Calculated properties

formula & symmetry & method & result \\
\hline
Rh2FeAl & Fm-3m & r2SCAN meta-GGA & plasma frequency 4.49 eV; rms Fermi velocity 3.08 ×10⁵ m/s; resistivity times mean free path 14.5 ×10⁻¹⁶ Ω m²; spin polarisation of current 82 % \\
CaAg$_{2}$Bi$_{2}$ & Cmcm & r2SCAN+rVV10 & plasma frequency 4.84 eV; rms Fermi velocity 6.97 ×10⁵ m/s; resistivity times mean free path 16.3 ×10⁻¹⁶ Ω m²; lowest plasma frequency 3.57 eV; highest plasma frequency 5.64 eV; resistivity times mean free path along best axis 12.6 ×10⁻¹⁶ Ω m² \\
ThCr2Si2-type NdCo2P2 & - & r2SCAN meta-GGA & plasma frequency 4.37 eV; rms Fermi velocity 5.42 ×10⁵ m/s; resistivity times mean free path 14.5 ×10⁻¹⁶ Ω m²; lowest plasma frequency 3.98 eV; highest plasma frequency 5.05 eV; resistivity times mean free path along best axis 11.2 ×10⁻¹⁶ Ω m² \\
Sc$_{5}$PdPt$_{2}$ & Pbam & r2SCAN meta-GGA & plasma frequency 2.45 eV; rms Fermi velocity 2.58 ×10⁵ m/s; resistivity times mean free path 23.1 ×10⁻¹⁶ Ω m²; lowest plasma frequency 2.13 eV; highest plasma frequency 2.61 eV; resistivity times mean free path along best axis 19.5 ×10⁻¹⁶ Ω m² \\
Sr$_{3}$Pd$_{2}$ & P4/mbm & r2SCAN meta-GGA & plasma frequency 1.72 eV; rms Fermi velocity 4.21 ×10⁵ m/s; resistivity times mean free path 72.1 ×10⁻¹⁶ Ω m²; lowest plasma frequency 1.65 eV; highest plasma frequency 1.86 eV; resistivity times mean free path along best axis 60.3 ×10⁻¹⁶ Ω m² \\
Y$_{2}$Ir$_{4}$GeSi$_{3}$ & P$\bar{4}$m2 & r2SCAN meta-GGA & plasma frequency 4.03 eV; rms Fermi velocity 5.12 ×10⁵ m/s; resistivity times mean free path 16.4 ×10⁻¹⁶ Ω m²; lowest plasma frequency 2.11 eV; highest plasma frequency 4.71 eV; resistivity times mean free path along best axis 12.2 ×10⁻¹⁶ Ω m² \\
Ca$_{2}$Cu$_{5}$Ga$_{5}$ & Pmmm & r2SCAN meta-GGA & plasma frequency 5.16 eV; rms Fermi velocity 7.32 ×10⁵ m/s; resistivity times mean free path 14.7 ×10⁻¹⁶ Ω m²; lowest plasma frequency 4.50 eV; highest plasma frequency 6.21 eV; resistivity times mean free path along best axis 11.5 ×10⁻¹⁶ Ω m² \\
La$_{3}$Ir$_{4}$P$_{4}$ & Immm & r2SCAN meta-GGA & plasma frequency 2.23 eV; rms Fermi velocity 3.24 ×10⁵ m/s; resistivity times mean free path 35.1 ×10⁻¹⁶ Ω m²; lowest plasma frequency 1.81 eV; highest plasma frequency 2.43 eV; resistivity times mean free path along best axis 26.4 ×10⁻¹⁶ Ω m² \\
Sr$_{2}$Zn$_{3}$Ga & Fmmm & r2SCAN meta-GGA & plasma frequency 4.31 eV; rms Fermi velocity 5.44 ×10⁵ m/s; resistivity times mean free path 16.0 ×10⁻¹⁶ Ω m²; lowest plasma frequency 3.20 eV; highest plasma frequency 4.80 eV; resistivity times mean free path along best axis 13.0 ×10⁻¹⁶ Ω m² \\
Ca$_{4}$PtBiO & I4mm & r2SCAN+rVV10 & plasma frequency 2.36 eV; rms Fermi velocity 3.70 ×10⁵ m/s; resistivity times mean free path 35.7 ×10⁻¹⁶ Ω m²; lowest plasma frequency 1.02 eV; highest plasma frequency 2.80 eV; resistivity times mean free path along best axis 26.2 ×10⁻¹⁶ Ω m² \\
BaRuZn$_{2}$In & P4/mmm & r2SCAN meta-GGA & plasma frequency 3.77 eV; rms Fermi velocity 6.09 ×10⁵ m/s; resistivity times mean free path 23.5 ×10⁻¹⁶ Ω m²; lowest plasma frequency 3.57 eV; highest plasma frequency 4.14 eV; resistivity times mean free path along best axis 18.9 ×10⁻¹⁶ Ω m² \\
LaZn3Ge2 & C2/m & r2SCAN meta-GGA & plasma frequency 3.90 eV; rms Fermi velocity 5.68 ×10⁵ m/s; resistivity times mean free path 19.6 ×10⁻¹⁶ Ω m²; lowest plasma frequency 3.48 eV; highest plasma frequency 4.32 eV; resistivity times mean free path along best axis 16.5 ×10⁻¹⁶ Ω m² \\
ScMn$_{4}$Ge$_{6}$ & I$\bar{4}$2m & r2SCAN meta-GGA & plasma frequency 1.13 eV; rms Fermi velocity 1.79 ×10⁵ m/s; resistivity times mean free path 78.0 ×10⁻¹⁶ Ω m²; lowest plasma frequency 1.07 eV; highest plasma frequency 1.25 eV; resistivity times mean free path along best axis 64.2 ×10⁻¹⁶ Ω m² \\
ScRu$_{2}$Al & P4/mmm & r2SCAN meta-GGA & plasma frequency 6.04 eV; rms Fermi velocity 4.79 ×10⁵ m/s; resistivity times mean free path 7.30 ×10⁻¹⁶ Ω m²; lowest plasma frequency 5.94 eV; highest plasma frequency 6.25 eV; resistivity times mean free path along best axis 6.91 ×10⁻¹⁶ Ω m² \\
Heusler Co$_{2}$MnGe & - & r2SCAN meta-GGA & plasma frequency 4.83 eV; rms Fermi velocity 5.72 ×10⁵ m/s; resistivity times mean free path 12.5 ×10⁻¹⁶ Ω m²; spin polarisation of current 97 % \\
Sm$_{9}$Ga$_{4}$ & I4/m & r2SCAN meta-GGA & plasma frequency 1.84 eV; rms Fermi velocity 2.20 ×10⁵ m/s; resistivity times mean free path 34.8 ×10⁻¹⁶ Ω m²; lowest plasma frequency 1.42 eV; highest plasma frequency 2.01 eV; resistivity times mean free path along best axis 29.5 ×10⁻¹⁶ Ω m² \\
CaFeNiP$_{2}$ & I$\bar{4}$m2 & r2SCAN meta-GGA & plasma frequency 1.95 eV; rms Fermi velocity 2.54 ×10⁵ m/s; resistivity times mean free path 36.0 ×10⁻¹⁶ Ω m²; lowest plasma frequency 1.92 eV; highest plasma frequency 2.02 eV; resistivity times mean free path along best axis 35.7 ×10⁻¹⁶ Ω m² \\
BaIr$_{2}$GeB & I4mm & r2SCAN meta-GGA & plasma frequency 2.91 eV; rms Fermi velocity 3.38 ×10⁵ m/s; resistivity times mean free path 21.3 ×10⁻¹⁶ Ω m²; lowest plasma frequency 2.41 eV; highest plasma frequency 3.71 eV; resistivity times mean free path along best axis 13.7 ×10⁻¹⁶ Ω m² \\
MnPd6Ag3 & P21/m & r2SCAN meta-GGA & plasma frequency 3.33 eV; rms Fermi velocity 4.06 ×10⁵ m/s; resistivity times mean free path 21.5 ×10⁻¹⁶ Ω m²; lowest plasma frequency 3.03 eV; highest plasma frequency 3.85 eV; resistivity times mean free path along best axis 16.9 ×10⁻¹⁶ Ω m² \\
Sr$_{3}$MgRh$_{3}$ & Cmcm & r2SCAN meta-GGA & plasma frequency 2.42 eV; rms Fermi velocity 4.01 ×10⁵ m/s; resistivity times mean free path 35.6 ×10⁻¹⁶ Ω m²; lowest plasma frequency 1.79 eV; highest plasma frequency 2.72 eV; resistivity times mean free path along best axis 26.9 ×10⁻¹⁶ Ω m² \\
ScPd$_{2}$Al$_{4}$ & Pnma & r2SCAN meta-GGA & plasma frequency 4.27 eV; rms Fermi velocity 5.41 ×10⁵ m/s; resistivity times mean free path 15.2 ×10⁻¹⁶ Ω m²; lowest plasma frequency 2.24 eV; highest plasma frequency 6.12 eV; resistivity times mean free path along best axis 7.74 ×10⁻¹⁶ Ω m² \\
Ir3Te2Se6 & R-3 & r2SCAN meta-GGA & plasma frequency 2.35 eV; rms Fermi velocity 3.54 ×10⁵ m/s; resistivity times mean free path 33.0 ×10⁻¹⁶ Ω m²; lowest plasma frequency 1.71 eV; highest plasma frequency 2.60 eV; resistivity times mean free path along best axis 27.3 ×10⁻¹⁶ Ω m² \\
Cr$_{3}$CoB$_{3}$ & Cmcm & r2SCAN meta-GGA & plasma frequency 1.95 eV; rms Fermi velocity 1.59 ×10⁵ m/s; resistivity times mean free path 23.8 ×10⁻¹⁶ Ω m²; lowest plasma frequency 1.35 eV; highest plasma frequency 2.55 eV; resistivity times mean free path along best axis 14.9 ×10⁻¹⁶ Ω m² \\
MgHf$_{2}$Cu$_{2}$ & P4/mbm & r2SCAN meta-GGA & plasma frequency 3.19 eV; rms Fermi velocity 3.14 ×10⁵ m/s; resistivity times mean free path 16.0 ×10⁻¹⁶ Ω m²; lowest plasma frequency 2.40 eV; highest plasma frequency 4.35 eV; resistivity times mean free path along best axis 9.18 ×10⁻¹⁶ Ω m² \\